amorphous HfO2 with 6.7 F atoms/nm², surface Hf atom (bonded to 3 O and 2 F, and to F of the adsorbate; 3.4 Å below the adsorbate-free surface's top heavy atom) beside reacted NF3 (split into NO (with O from the slab, with no bond to the surface) and 3 × F (on Hf)), coverage 0.84 × 10¹⁴ cm⁻² / r²SCAN+rVV10 (remark: one small patch, and a learned potential made the glass; the surface is metastable, as it has a lower form; other products may be lower) / shortest bond length Hf-O: 1.97 Å / longest bond length Hf-O: 2.02 Å / shortest bond length Hf-F: 2.08 Å / longest bond length Hf-F: 2.14 Å / bond length Hf-F (to the adsorbate): 2.16 Å